Calculated properties

* gas-phase reaction Bi(NMe2)3 → BiH(NMe2)2 + MeN=CH2: CCSD(T)//PBE0-D3(BJ) (remark: not checked against measurements) activation enthalpy at 298 K (one step) 202.5 kJ/mol
* the aqueous equilibrium [Co(H2O)6]²⁺ + C4H4O6²⁻ ⇌ [Co(C4H4O6)(H2O)3] + 3 H2O, ligand, in any protonation state: L-tartrate: r2SCAN-D4/SMD//B3LYP-D4 with no outer waters (remark: the same calculation in ωB97M-V/SMD missed its lab check; the method's mean absolute error on like measurements is 8.8 log units) log10 of the binding constant at 25 °C 10.3
* AlTiN2 (space group I41/amd, No. 141), copper replacing nitrogen, an ordered alloy: RPBE on r2SCAN geometries (remark: not checked against measurements) solution energy (against bulk Cu and N2) 7.25 eV
* W (space group Im-3m), H trapped at a vacancy, H next to 5 W: DFT (r2SCAN) shortest H-W distance 1.87 Å, distance of H from the nearest ideal W site (a vacated one) 1.29 Å
* CH3CH(CH3)N(ads) → CH3C(CH3)N(ads) + H(ads) on the Ni(111) surface: RPBE//rev-vdW-DF2 (remark: not checked against measurements) reaction energy (each species adsorbed separately) 0.09 eV
* substitutional Si on the Al site at the Σ5 (210)[001] symmetric tilt grain boundary in L1₂-ordered Al3Sc, one solute atom per 1.12 nm²: DFT (r2SCAN) (remark: not checked against measurements) Rice-Wang change in the work of separation per solute atom (negative if embrittling) (solute left where the cleavage finds it) -0.02 eV, change in the work of separation per area (solute left where the cleavage finds it) 0.00 J/m², free-surface segregation energy from a substitutional site in bulk Al3Sc (negative if bound) (solute left where the cleavage finds it) -0.55 eV
* Co (space group P63/mmc, No. 194), ferromagnetic: RPBE net moment 1.67 μB per atom [experiment: Co (close-packed): saturation moment per atom = 1.7 μB]
* CoSi2 (space group Fm-3m, No. 225), freestanding 1.13-nm-thick (110)-oriented thin film, 6 atomic layers, with 5 O atoms/nm² adsorbed in an ordered layer on the top face, 300 K, current along [001]: RPBE on rescaled r2SCAN geometries (remark: not checked against measurements) ballistic conductance per width 6.33 G₀/nm, ballistic conductance per cross-sectional area 0.430 ×10¹⁵ S/m², ratio to the bulk's ballistic conductance per area 0.546, ratio to the bulk's conductivity (at the same constant relaxation time) 0.263, ratio to the clean film's ballistic conductance (along the same crystal direction) 1.17
* vapor-phase conversion of NbCl5 to Nb((CH3)3CNH)Cl4 by protonolysis with (CH3)3CNH2 (byproduct HCl): transition-state theory with Eckart tunneling on ωB97M-V//ωB97X-D3(BJ) (remark: this method missed its lab check on rates) log10 of the reaction probability per collision (100 °C, high-pressure limit) -10.0, log10 of the reaction probability per collision (200 °C, high-pressure limit) -9.1, log10 of the reaction probability per collision (300 °C, high-pressure limit) -8.5, log10 of the reaction probability per collision (400 °C, high-pressure limit) -8.0
* hydroxylated α-Al2O3(0001) (15.3 bridging OH/nm²), ordered monolayer of the aminosilane C10H17NSi (O-H* + R-SiMe2(NMe2) → O-SiMe2R* + HNMe2, R = phenyl), 2.04 molecules per nm², 2 per cell: rev-vdW-DF2 (remark: this kind of calculation missed its lab check; such changes were mostly too negative) change in work function on coating (the step in the vacuum level, with no band bending) 0.36 eV
* a free-standing (001) film of 6 cation layers cut from polar orthorhombic (Pca21) Hf0.5Zr0.5O2, polar axis c, Hf and Zr in alternate planes, with 1 HCl taken up on each face per 26 Å² cell, faces named by its polarization as cut: one-shot HSE06 on r2SCAN+rVV10 orbitals and geometries (remark: not checked against measurements; the film left that phase as it relaxed, and what it became depends on the search; rough, as the bare film leaves this phase) energy change from the bare film (per HCl taken up, negative if favorable) -1.358 eV
* amorphous Al3O3N, reaction Al-O + H2O → Al-OH + H-O of one molecule with one Al-O bond, at one 1.85 Å bond picked for a low transition state, with the attacked Al bonded to 4 O and 1 N, and the leaving O to 3 Al at angles of 132° and 139° to the bond, at the transition state: r2SCAN+rVV10 (remark: a learned potential made the glass; other bonds change too; a higher saddle may lie on the way) distance from the attacked Al to the leaving O 2.27 Å, distance from the attacked Al to the molecule's O 2.49 Å, distance from the molecule's O to the transferred H 1.26 Å, distance from the leaving O to the transferred H 1.14 Å
* dissociative electron ionisation of an isolated MoCl3 molecule giving neutral MoCl2, Cl⁺ and 2 outgoing electrons: CCSD(T)//ωB97X-D3(BJ) (remark: not checked against measurements) thermochemical threshold energy at 0 K 16.83 eV
* gas-phase dissociative ionization e⁻ + Ni(CO)(CNMe) → Ni(CNMe)⁺ + CO + 2 e⁻, CNMe: methyl isocyanide: ωB97M-V//ωB97X-D3(BJ) (remark: not checked against measurements; unsure, as CCSD(T) disagrees) thermochemical threshold energy at 0 K 7.65 eV
* Si (space group Fd-3m, No. 227), under a constant hydrostatic tension of 2 GPa, in tension along [100], other stresses relaxed, stress and strain counted from the hydrostatic state: DFT (r2SCAN) strain enthalpy (at 15% tensile strain) 191.4 meV/atom, strain enthalpy (at 17.5% tensile strain) 257.5 meV/atom, strain enthalpy (at 20% tensile strain) 331.2 meV/atom, strain enthalpy (at 22.5% tensile strain) 410.7 meV/atom, strain enthalpy (at 25% tensile strain) 494.1 meV/atom, strain enthalpy (at 27.5% tensile strain) 579.8 meV/atom
* CH3CNHCH3(ads) → CH3CNHCH2(ads) + H(ads) on the Rh(111) surface: RPBE//rev-vdW-DF2 activation barrier from the adsorbed reactant 1.02 eV
* fluorinated bixbyite In2O3(111), with 3.4 F per nm², reaction InCl3* → In vacancy + InCl3(g) at a top In atom (originally bonded to 3 O and 3 F), 1.78 nm² cell: rev-vdW-DF2//r2SCAN+rVV10 (remark: not checked against measurements; a state may be metastable) desorption energy of the etch product 4.73 eV
* monoclinic HfO2(001) hydroxylated to 7.6 bridged OH groups/nm², surface O atom (bonded to 2 Hf, and to Ta of the adsorbate; 0.1 Å above the adsorbate-free surface's top heavy atom; one of 2 alike) beside the adsorbed product of the step O-H* + TaCl5 → O-TaCl4* + HCl, coverage 0.95 per nm²: r2SCAN on r2SCAN+rVV10 geometries (remark: the product may have lower forms) Bader charge of O (ground state) -1.21 e, Bader charge of O (with the core hole, counting its charge) -0.76 e
* gaseous Rh(C13H19)(cod) (C13H19 has SMILES C=C(C)[CH-]C1=CCC2CC1C2(C)C), from the crystal with space group P21, 4 formula units per primitive cell, hypothetical packing copied from the Ir analogue: rev-vdW-DF2 dipole moment 0.86 D, mean Rh-C bond length 2.219 Å
* amorphous InGaZnO4 of low density (5.24 g/cm³), Ga atom (neighbours O at 1.84, 1.89, 1.97 and 2.15 Å; H at 1.65 Å; nearest metal In at 3.03 Å; 1.65 Å from the defect) at an O vacancy holding one H (charge -1; as H on metal; the missing O was bonded to 1 In, 1 Ga and 1 Zn; nearest metals Ga at 1.7 Å, Zn at 1.9 Å, Zn at 2.9 Å, In at 3.2 Å and In at 3.6 Å): LAK ΔSCF on r2SCAN geometries (remark: not checked against measurements; a learned potential made the glass; it may ionize in a larger cell; metals trap two of the electrons, and in HSE06 such forms are almost never as stable as charge +1; without the cell's charged background, about 0.2 eV higher per unit of positive charge) core-level Ga 2p binding-energy shift (relative to its element's mean in the defect-free film) -0.10 eV
* polar orthorhombic (Pca21) ZrO2 with Y on 6.25% of the cation sites and compensating vacancies on 1.56% of the O sites, (001) film at -3% biaxial strain, one quasi-random Zr30Y2O63 cell, single domain, axis 1 the long one and 3 along the polarization as counted from fluorite: DFT (LDA) (remark: not checked against measurements; functionals disagree widely) piezoelectric constant e33 -0.87 C/m²
* (11-20) slab in vacuum with 10 cation layers cleaved from bulk wurtzite AlN (space group P6_3mc), with 3 H2O taken up on each face per 27 Å² cell: r2SCAN on r2SCAN+rVV10 geometries (remark: not checked against measurements; sensitive to the arrangement of H) magnitude of the difference between its faces' vacuum levels 0.00 eV
* non-crystalline In–Ga–Zn oxide with [In]:[Ga]:[Zn] = 1:3:6, O atom (bonded to 3 Ga; 2.95 Å from the defect) at interstitial H (charge +1; as a hydroxyl; nearest metals Zn at 2.4 Å, Ga at 2.5 Å, Zn at 2.6 Å, Zn at 2.8 Å and Zn at 2.9 Å): DFT (r2SCAN) (remark: not checked against measurements; a learned potential made the glass; without the cell's charged background, about 0.2 eV higher per unit of positive charge; with the core hole its sign may differ) initial-state O 1s binding-energy shift (relative to its element's mean in the defect-free film) 0.63 eV, initial-state O 1s binding-energy shift (relative to the same atom without the defect) -0.01 eV
* NiSb3 (space group Im-3): DFT (r2SCAN) lattice constant a 9.187 Å